{"formula": "bare Cu(111) surface relative to amorphous HfO2 with 6.7 OH nm⁻²", "case": "initial uptake of HfCl4 after the inhibitor diethyl sulfide (100 Pa; a layer with a one-molecule gap in each cell wherever it stays), precursor at 10 Pa", "xc": "transition-state theory on optB88-vdW//r2SCAN+rVV10 (no better than guessing on published processes)", "remark": "r2SCAN+rVV10 missed its lab check on sticking probabilities; first steps on ideal surfaces, not a film's selectivity; one patch of a glass that a learned potential made; the limits are for a further step that takes 1 s or no time; this approach missed its lab check on selectivity; uptake on Cu(111) is rough; uptake on HfO2 may be too high", "lower limit of the common logarithm of the Cu(111)-to-HfO2 uptake-rate ratio at 150 °C": -8.1, "lower limit of the common logarithm of the Cu(111)-to-HfO2 uptake-rate ratio at 250 °C": -9.6, "lower limit of the common logarithm of the Cu(111)-to-HfO2 uptake-rate ratio at 350 °C": -10.6, "upper estimate of log10 of the uptake rate on Cu(111) relative to HfO2 at 150 °C": 0.0, "upper estimate of log10 of the uptake rate on Cu(111) relative to HfO2 at 250 °C": 0.0, "upper estimate of log10 of the uptake rate on Cu(111) relative to HfO2 at 350 °C": 0.0}